HSE gives substitutional silicon on the carbon site in the vicinity of the polar-face 4H-SiC/SiO$_2$ interface (3.0 Å into 4H-SiC from interface 2 (C face, (000$\bar{1}$), 4H-SiC/SiO$_2$), site bonded to 4 Si) (remark: one site in one model; shallow levels aren't counted) a stable charge with the Fermi level at the VBM of 4H-SiC of 1 e and a stable charge with the Fermi level at the CBM of 4H-SiC of 0.00 e.